DFT results

At the rev-vdW-DF2 level, a bilayer of GaSe-type GaInTe2 (Te-Ga-In-Te from the bottom) on GaSe-type GaInTe2 (Te-In-Ga-Te from the bottom) sliding from AbbA BccB to AbbA CaaC stacking (bottom-up stacking notation, uppercase anions) (remark: not checked against measurements) shows a lattice constant set equal to that of the freestanding monolayer of 4.205 Å, a change in the electrostatic potential rise from the vacuum below to the vacuum above of 115.0 mV, a reversible 2D polarisation P⊥ (half the absolute change in perpendicular dipole moment per unit area) of 0.509 pC/m, a second-order 2D elastic constant C11 of a single sheet of 49.5 N/m and a second-order 2D elastic constant C12 of a single sheet of 11.6 N/m.

According to LDA, a bilayer of GaSe-type GaInS2 (S-Ga-In-S from the bottom) sliding from AbbA BaaB to AbbA CbbC stacking (sites lettered from the bottom, anions in capitals) (remark: not checked against measurements) has a lattice constant set equal to that of the freestanding monolayer of 3.660 Å, a change in the electrostatic potential rise from the vacuum below to the vacuum above of -2.9 mV, a reversible 2D polarisation P⊥ (half the absolute change in perpendicular dipole moment per unit area) of 0.013 pC/m, a sliding barrier per unit cell out of AbbA BaaB stacking of 16.05 meV per unit cell, a sliding barrier per area (out of AbbA BaaB stacking) of 1.383 meV/Å² and a barrier to interlayer sliding starting from AbbA CbbC stacking of 14.11 meV per unit cell.

According to rev-vdW-DF2, the PtSSe/ZrS2 heterobilayer (PtSSe on top, ordered Se-Pt-S from the bottom) under interlayer sliding from AbC AcB to AbC BaC stacking (site order bottom to top, uppercase = anion, coherently strained layers) (remark: not checked against measurements) has an in-plane lattice constant of 3.643 Å, a change in the electrostatic potential rise from the vacuum below to the vacuum above of -121.9 mV and a reversible 2D polarisation P⊥ (half the absolute change in perpendicular dipole moment per unit area) of 0.540 pC/m.